{"formula": "NbRuIrCo", "sg": "Pmmm", "case": "at 4.5 GPa", "xc": "HSE06", "calculated band-gap energy [eV]": 0.00}
{"formula": "Al3In4As2Sb5", "sg": "#160", "xc": "PET-OMat-S (machine-learned potential)", "lowest optical-branch frequency at the BZ center (negative for an imaginary mode) [cm⁻¹]": 22.26}